Calculated properties

Calculations on the gas-phase ligand exchange WHCl5 + SiH4 → WH2Cl4 + SiH3Cl with ωB97M-V on a saddle from the learned potential OrbMol-v2 (remark: not checked against measurements; DFT didn't confirm this saddle) yield an E_el(TS) − ΣE_el(isolated reactants) for the singlet path of 9.1 kJ mol⁻¹.
With DFT (r2SCAN), we obtain for Si on Hf's site next to a vacancy of O in HfZrO4 (space group Pc) (on the O site with 2 Hf + 1 Zr neighbours at a mean 2.11 Å, net spin 0 μB at charge +2 and 1 μB at charge +1) (remark: one charge is never the lowest (negative U); from an extrapolated curve; such barriers missed their lab check, and real ones can be far lower) an E_b,n (classical, CC diagram, q = +2 before capture) of 0.00 eV and a Marcus barrier for electron capture in charge state +2 of 0.00 eV.
With HSE06 ΔSCF on r²SCAN geometries, we obtain for a Ga atom (with a share of the trapped electrons; neighbours O at 1.84, 1.87 and 1.88 Å; nearest metal In at 2.60 Å; 2.95 Å from the defect) at an O vacancy holding one H (charge -1; as H on metal; the missing O was bonded to 3 In and 1 Zn; nearest metals In at 2.0 Å, Zn at 2.2 Å, In at 2.3 Å, In at 2.3 Å and Ga at 3.0 Å) in amorphous phase of In-Ga-Zn-O with 3:1:1 cation stoichiometry (remark: not checked against measurements; a learned potential made the glass; it may ionize in a larger cell; metals trap two of the electrons, and in HSE06 such forms are almost never as stable as charge +1; includes a lasting rearrangement of the glass; without the cell's charged background, about 0.2 eV higher per unit of positive charge) a Ga 2p core-level binding energy shift relative to the Ga average in the defect-free film of -0.90 eV.
Calculations on Sc on Ga's site next to interstitial N in wurtzite GaN (space group P63mc) (charge -1, C1 symmetry, local vibrational mode: the 4th highest of 5, in a phonon gap) with DFT (r2SCAN) (remark: the structure may be metastable in r2SCAN) yield a mode kinetic energy fraction on the defect N of 0.35, a fraction of the mode's kinetic energy on a Sc atom 1.98 Å from the defect's N atom of 0.17, a fraction of the mode's kinetic energy on one N atom 1.45 Å from the defect N atom of 0.12, a fraction of the mode's kinetic energy on a Ga atom 1.80 Å from the defect's N atom of 0.11, a kinetic energy fraction of the mode localized on a Ga atom near the defect of 0.07 and an angle of the mode eigenvector to the crystallographic c axis at the defect's nitrogen atom of 34 degrees.
With harmonic transition-state theory on RPBE//rev-vdW-DF2, we obtain for the splitting of adsorbed N₂ into 2 adsorbed nitrogen atoms on the rhodium (211) surface carrying 9.4 NH species per square nanometer (surface cell area 1.07 nm²) (remark: the layer rearranges into a higher form than its reference, and a lower one may exist; the barrier may be too high, as the path starts above the reactants' lowest state) a log10 of the reverse reaction rate per site in s⁻¹ at unit coverages and 300 °C of 6.8.
Calculations on carbon substituted for silicon near the interface of SiO₂ with the (11̄00) face of 4H-SiC (0.3 Å from interface 2 inside the 4H-SiC, coordinated by 3 C and 1 O) with DFT (r2SCAN) (remark: one site in one model; includes a wider rearrangement of the stack; the same calculation in HSE06 missed its lab check) yield an effective correlation energy U_eff at charge state +1 of -0.63 eV.
With PBEsol on rescaled r²SCAN geometries, we obtain for cleavage along a (101̄0) plane doped with Mn at Ta sites in hexagonal tantalum nitride (TaN) (space group P6̄m2) (WC prototype, Mn coverage 2.95 nm⁻², i.e. 1 Mn per 4 primitive in-plane cells, charge-neutral supercell, cut through an interplanar gap of 1.70 Å, one face N-terminated and the other Ta-terminated) (remark: not checked against measurements; may be of another magnetic state) a W_sep(with Mn) − W_sep(pure) per Mn atom for rigid cleavage of -1.98 eV, a peak cohesive stress in unrelaxed cleavage, approximated by the stress at r2SCAN's peak-stress opening of 51.6 GPa and a peak traction change Δσ_max/σ_max,0 relative to the pure crystal (estimated at the r²SCAN peak opening) of -18.0 %.
With r²SCAN-D4//ωB97X-D3(BJ), we obtain for the gas-phase ion-pair formation e⁻ + Nb(iPr)F4 → Nb(iPr)F3⁺ + F⁻ + e⁻ (remark: not checked against measurements) a thermochemical threshold E_th(0 K) of 9.22 eV.
Calculations on the cleavage of the In–As bond by HF in water for the In(OH)₂(H₂O)-AsH₂ cluster model of InAs (1 supplementary explicit water, [etchant] 1 mol/L, the new group coordinating to the metal as the first step) with LC-ωPBE-D3(BJ)/SMD//B3LYP-D4 (remark: this method missed its lab check; includes the metal's uptake of water; the metal may hold too few waters) yield a relative free energy of the product complex (PC) at 25 °C, with the sum of the isolated reactants set to zero of 17.4 kJ mol⁻¹.
Calculations on a Te-for-Se substitution in zinc selenide (ZnSe) with DFT (r2SCAN) yield a Bader charge on Te for defect charge state q = 0 of -0.60 e.
Calculations on the pre-reaction complex of the gas-phase protolysis TaCl₅ + CH₃CH₂OH → Ta(CH₃CH₂O)Cl₄ + HCl (spin singlet) with r²SCAN-D4//ωB97X-D3(BJ) (remark: not checked against measurements) yield an enthalpy relative to the separated reactants at 298 K of -88.4 kJ mol⁻¹.
With DFT (r2SCAN), we obtain for cubic ruthenium silicide (RuSi) (space group Pm3̄m) (relaxed [100] tensile loading at a fixed hydrostatic pressure of 4 GPa, with the pressurized crystal as the stress and strain reference) a min. phonon freq. (7.5% tensile strain, small-supercell q-points, excl. Γ acoustic modes, imaginary if < 0) of 1.90 THz.